Formula; Symmetry; Case; Method; Remark; Result
Sc₄RuCu₂Ga; R3̄m; -; DFT (PBEsol); -; electronic DOS in a window of about ±0.4 eV centered on the Fermi energy 0.607 states/eV per atom
MgSnO2; Aem2; neutral O interstitial, 32-atom cell; HSE06+D3(BJ); doubtful; calculated maximum bandgap in the neighbourhood of the Fermi energy 0.726 eV
SrAu₂SiSe₄(1 0 0) surface; I222; film thickness 6.6 Å; r2SCAN+D4; -; E_vac − E_CBM 3.18 eV
UCoAs2; P4/nmm; (100) surface, 5.9 Å film; DFT (PBEsol); -; "electronic DOS in a window of about ±0.2 eV centered on the Fermi energy 1.806 states/eV per atom; near-EF spin polarization 59.09 %; maximum local spin moment 1.685 μ_B"